According to ωB97M-V//ωB97X-D3(BJ), the gas-phase dissociation GeHEt3⁺ → GeEt3 + H⁺ (remark: not checked against measurements) has an energy of dissociation at 0 K of 8.46 eV.
According to ωB97M-V//ωB97X-D3(BJ), the gas-phase dissociation VCp⁺ → V⁺ + Cp (remark: not checked against measurements; unsure, as CCSD(T) disagrees) has an energy of dissociation at 0 K of 4.50 eV.
At the ωB97M-V//ωB97X-D3(BJ) level, the FeOCl + Cl⁺ dissociation channel of the isolated, rearranged FeOCl₂⁺ ion (remark: not checked against measurements; the double hybrid and the other functionals disagree; unsure, as CCSD(T) disagrees; a ground state's spin is unsure) shows an energy of dissociation at 0 K of 5.24 eV.
According to ωB97M-V//ωB97X-D3(BJ), the gas-phase dissociation Rh(thd)(CO)⁻ → Rh(thd)⁻ + CO (thd: 2,2,6,6-tetramethyl-3,5-heptanedionato) (remark: not checked against measurements; far from the other functionals; a ground state's spin is unsure; spin-contaminated) has an energy of dissociation at 0 K of 2.92 eV.
At the ωB97M-V//ωB97X-D3(BJ) level, the gas-phase dissociation Ti(NMe2)2⁻ → Ti(NMe2)⁻ + NMe2 (remark: not checked against measurements) shows an energy of dissociation at 0 K of 3.08 eV.
At the ωB97M-V//ωB97X-D3(BJ) level, the gas-phase reaction SnH₃Br⁻ → SnH₃ + Br⁻ (remark: not checked against measurements) shows an energy of dissociation at 0 K of 0.81 eV.
At the ωB97M-V//ωB97X-D3(BJ) level, F⁺ elimination from WFCl⁺ in vacuum to yield WCl (remark: not checked against measurements; includes a large, rough spin-orbit shift) shows an energy of dissociation at 0 K of 15.19 eV.
At the ωB97M-V//ωB97X-D3(BJ) level, the gas-phase reaction CH₂Br⁻ → CH₂ + Br⁻ (remark: not checked against measurements) shows an energy of dissociation at 0 K of 1.02 eV.
According to ωB97M-V//ωB97X-D3(BJ), the gas-phase dissociation GaBr3(OMe2)⁻ (in loosely held pieces) → GaBr2(OMe2)⁻ (as loosely held pieces) + Br (remark: not checked against measurements) has an energy of dissociation at 0 K of 2.29 eV.
According to ωB97M-V//ωB97X-D3(BJ), the gas-phase dissociation AlCl(NMe2)⁺ → Al(NMe2) + Cl⁺ (remark: not checked against measurements) has an energy of dissociation at 0 K of 9.19 eV.
At the ωB97M-V//ωB97X-D3(BJ) level, the gas-phase dissociation IrCp(cod)⁺ → IrCp + cod⁺ (cod: 1,5-cyclooctadiene) (remark: not checked against measurements) shows an energy of dissociation at 0 K of 6.99 eV.
At the ωB97M-V//ωB97X-D3(BJ) level, the gas-phase dissociation AlMe2(NCO)⁺ → AlMe(NCO) + CH3⁺ (remark: not checked against measurements) shows an energy of dissociation at 0 K of 3.96 eV.
According to ωB97M-V//ωB97X-D3(BJ), the gas-phase dissociation Rh(acac)(chd)⁻ → Rh(acac)⁻ + chd (acac: acetylacetonato, chd: 1,3-cyclohexadiene) (remark: not checked against measurements; a ground state's spin is unsure; spin-contaminated) has an energy of dissociation at 0 K of 2.58 eV.
At the ωB97M-V//ωB97X-D3(BJ) level, Cl loss from MgFCl⁺ to give MgF⁺ in the gas phase (remark: not checked against measurements) shows an energy of dissociation at 0 K of 1.05 eV.
According to ωB97M-V//ωB97X-D3(BJ), the gas-phase dissociation MnOCl2⁺ (rearranged) → MnCl2⁺ + O (remark: not checked against measurements; unsure, as CCSD(T) disagrees) has an energy of dissociation at 0 K of 2.66 eV.
At the ωB97M-V//ωB97X-D3(BJ) level, the gas-phase dissociation MoCpH(CO)2⁺ → MoH(CO)2⁺ + Cp (remark: not checked against measurements; a ground state's spin is unsure) shows an energy of dissociation at 0 K of 4.58 eV.